Calculated properties

According to r²SCAN shifted to the HSE06 gap, BaSrY4Cu2O10 (space group Pmc21) has a refractive index at 589 nm (along a) of 2.04, a refractive index at 589 nm (along b) of 1.96 and a refractive index at 589 nm (along c) of 2.05.
According to r²SCAN shifted to the HSE06 gap, Sr2B5O10H (space group P2_1/c) has a refractive index at 589 nm (along b) of 1.59, a refractive index at 589 nm (along a) of 1.63 and a refractive index at 589 nm (perpendicular to the ab plane) of 1.64.
According to r²SCAN+rVV10 shifted to the HSE06 gap, PdI2O6 (space group Pbca) has a refractive index at 589 nm (along a) of 2.32, a refractive index at 589 nm (along b) of 2.21 and a refractive index at 589 nm (along c) of 2.34.
At the r²SCAN+rVV10 shifted to the HSE06 gap level, C3F4 (space group Pbcn) shows a refractive index at 589 nm (along a) of 1.56, a refractive index at 589 nm (along b) of 1.53 and a refractive index at 589 nm (along c) of 1.56.
At the r²SCAN shifted to the HSE06 gap level, Pt2BiLiO4 (space group P4/nmm) shows a refractive index at 589 nm (across c) of 3.64 and a refractive index at 589 nm (along c) of 3.20.
According to r²SCAN+rVV10 shifted to the HSE06 gap, C6H10O5 (space group P2_1) has a refractive index at 589 nm (along b) of 1.56, a refractive index at 589 nm (at 12° from c) of 1.57 and a refractive index at 589 nm (at 14° from a) of 1.64.
At the r²SCAN+rVV10 shifted to the HSE06 gap level, C15H15BrN2O3 (space group P-1) shows a refractive index at 589 nm (at 33° from a) of 1.62, a refractive index at 589 nm (at 47° from b) of 1.80 and a refractive index at 589 nm (at 44° from c) of 2.04.
According to r²SCAN+rVV10 shifted to the HSE06 gap, NaIn4I5 (space group I4/m) has a refractive index at 589 nm (across c) of 2.91 and a refractive index at 589 nm (along c) of 3.12.
At the r²SCAN shifted to the HSE06 gap + spin-orbit coupling level, TaHfBiO6 (space group P-31c) shows a refractive index at 589 nm (across c) of 2.36 and a refractive index at 589 nm (along c) of 2.32.
At the r²SCAN+U shifted to the HSE06 gap level, OsCrLi4O6 (space group C2) shows a refractive index at 589 nm (perpendicular to the ab plane) of 2.13, a refractive index at 589 nm (along b) of 2.29 and a refractive index at 589 nm (along a) of 2.31.
According to r²SCAN shifted to the HSE06 gap, Pb2CN2Cl2 (space group C2/m) has a refractive index at 589 nm (at 19° from c) of 2.12, a refractive index at 589 nm (along b) of 2.17 and a refractive index at 589 nm (at 11° from a) of 2.59.
According to r²SCAN+rVV10 shifted to the HSE06 gap, C13H13ClN2O2 (space group P2_1) has a refractive index at 589 nm (perpendicular to the bc plane) of 1.64, a refractive index at 589 nm (along b) of 1.87 and a refractive index at 589 nm (along c) of 1.96.
According to r²SCAN shifted to the HSE06 gap, Cu2EuSiS4 (space group I-42m) has a refractive index at 589 nm (across c) of 2.71 and a refractive index at 589 nm (along c) of 2.50.
According to r²SCAN+U+rVV10 shifted to the HSE06 gap, VSnCsBr6 (space group P312) has a refractive index at 589 nm (across c) of 1.75 and a refractive index at 589 nm (along c) of 1.96.
According to r²SCAN+rVV10 shifted to the HSE06 gap, Ba2OIF (space group Cmme) has a refractive index at 589 nm (along a) of 1.93, a refractive index at 589 nm (along b) of 1.87 and a refractive index at 589 nm (along c) of 1.91.
According to r²SCAN shifted to the HSE06 gap, SnF2 (space group P4_2/mnm) has a refractive index at 589 nm (across c) of 1.97 and a refractive index at 589 nm (along c) of 1.94.